First-principles data

With DFT-HSE06, we obtain for C on O's site next to C on O's site in monoclinic HfO2 [P21/c] (charge +1, spin 1/2, on the O site with 3 Hf at a mean 2.08 Å and the O site with 3 Hf at a mean 2.08 Å, about C1 symmetry, nucleus: O with 4 Hf at 2.10 to 2.29 Å, 3.63 Å from the atom with the most spin) a ¹⁷O HFC principal value Aii (lowest in magnitude) of -2.96 MHz, an intermediate-magnitude principal value of the ¹⁷O hyperfine tensor of -3.04 MHz, a ¹⁷O principal hyperfine coupling constant (largest in magnitude) of -8.62 MHz and a core-polarization contribution to the ¹⁷O isotropic hyperfine coupling constant of 1.18 MHz.

Calculations on the complex formed by a Cu substitutional on Zn and a N substitutional on O in wurtzite ZnO [P6_3mc] (charge +2, spin 1, about Cs symmetry, nucleus: O with 4 Zn at 1.94 to 1.97 Å, 2.89 Å from the atom with the most spin, mean of 2 alike) with DFT-HSE06 yield a ¹⁷O HFC principal value Aii (lowest in magnitude) of -0.67 MHz, an intermediate-magnitude principal value of the ¹⁷O hyperfine tensor of -0.72 MHz, a ¹⁷O principal hyperfine coupling constant (largest in magnitude) of -4.04 MHz and a core-polarization contribution to the ¹⁷O isotropic hyperfine coupling constant of 0.76 MHz.

With DFT-HSE06, we obtain for Ge on Si's site next to N on O's site in alpha-quartz SiO2 [P3221] (charge 0, spin 1/2, about C1 symmetry, nucleus: O with 2 Si at 1.61 Å, 2.67 Å from the atom with the most spin) a ¹⁷O HFC principal value Aii (lowest in magnitude) of 3.24 MHz, an intermediate-magnitude principal value of the ¹⁷O hyperfine tensor of 3.30 MHz, a ¹⁷O principal hyperfine coupling constant (largest in magnitude) of -17.0 MHz and a core-polarization contribution to the ¹⁷O isotropic hyperfine coupling constant of 5.37 MHz.

Calculations on an O vacancy in m-ZrO2 (charge -1, spin 1/2, on the O site with 4 Zr at a mean 2.21 Å, about C1 symmetry, nucleus: O with 3 Zr at 2.05 to 2.14 Å, 5.2 Å from the atom with the most spin) with DFT-HSE06 yield a ¹⁷O HFC principal value Aii (lowest in magnitude) of -5.57 MHz, an intermediate-magnitude principal value of the ¹⁷O hyperfine tensor of -5.65 MHz, a ¹⁷O principal hyperfine coupling constant (largest in magnitude) of -7.42 MHz and a core-polarization contribution to the ¹⁷O isotropic hyperfine coupling constant of 0.26 MHz.

Calculations on an O vacancy in θ-Al2O3 (charge +1, spin 1/2, on the O site with 3 Al at a mean 1.83 Å, about Cs symmetry, nucleus: O with 3 Al at 1.76 to 1.84 Å, 3.42 Å from the atom with the most spin, mean of 2 alike) with DFT-HSE06 (remark: this charge is never the stable one) yield a ¹⁷O HFC principal value Aii (lowest in magnitude) of -13.0 MHz, an intermediate-magnitude principal value of the ¹⁷O hyperfine tensor of -13.0 MHz, a ¹⁷O principal hyperfine coupling constant (largest in magnitude) of -21.3 MHz and a core-polarization contribution to the ¹⁷O isotropic hyperfine coupling constant of 1.82 MHz.

With DFT-HSE06, we obtain for Ga on Zn's site next to N on O's site in InGaZnO4 [P2/m] (Ga and Zn ordered in rows, charge +1, spin 1/2, on the O site with 2 Ga and 2 Zn at a mean 2.03 Å, about Cs symmetry, nucleus: O with 1 Ga at 1.91 Å and 3 In at 2.20 to 2.21 Å, 2.8 Å from the atom with the most spin) a ¹⁷O HFC principal value Aii (lowest in magnitude) of -1.88 MHz, an intermediate-magnitude principal value of the ¹⁷O hyperfine tensor of -2.03 MHz, a ¹⁷O principal hyperfine coupling constant (largest in magnitude) of -17.0 MHz and a core-polarization contribution to the ¹⁷O isotropic hyperfine coupling constant of 3.98 MHz.

Calculations on a Si vacancy in HfSiO4 [I4_1/amd] (charge -3, spin 1/2, about Cs symmetry, nucleus: O with 2 Hf at 1.91 to 1.97 Å, 2.6 Å from the atom with the most spin) with DFT-HSE06 (remark: this charge is never the stable one) yield a ¹⁷O HFC principal value Aii (lowest in magnitude) of -3.90 MHz, an intermediate-magnitude principal value of the ¹⁷O hyperfine tensor of -4.23 MHz, a ¹⁷O principal hyperfine coupling constant (largest in magnitude) of -13.3 MHz and a core-polarization contribution to the ¹⁷O isotropic hyperfine coupling constant of 2.11 MHz.

With DFT-HSE06, we obtain for the N interstitial in bixbyite In2O3 (charge +1, spin 1, about C1 symmetry, nucleus: O with 1 N at 1.25 Å and 2 In at 2.19 to 2.36 Å, part of the defect, 1.25 Å from the atom with the most spin) a ¹⁷O HFC principal value Aii (lowest in magnitude) of 29.1 MHz, an intermediate-magnitude principal value of the ¹⁷O hyperfine tensor of -50.7 MHz, a ¹⁷O principal hyperfine coupling constant (largest in magnitude) of -64.8 MHz and a core-polarization contribution to the ¹⁷O isotropic hyperfine coupling constant of 47.0 MHz.

Calculations on Al on Zr's site in HfZrO4 [Pc] (polar orthorhombic phase, Hf and Zr in alternate (001) planes, charge +1, spin 1, about C1 symmetry, nucleus: O with 2 Zr at 2.00 to 2.25 Å and 1 Hf at 2.13 Å, 2.69 Å from the atom with the most spin) with DFT-HSE06 (remark: a lower, rearranged state exists) yield a ¹⁷O HFC principal value Aii (lowest in magnitude) of -0.35 MHz, an intermediate-magnitude principal value of the ¹⁷O hyperfine tensor of -0.49 MHz, a ¹⁷O principal hyperfine coupling constant (largest in magnitude) of -12.8 MHz and a core-polarization contribution to the ¹⁷O isotropic hyperfine coupling constant of 3.41 MHz.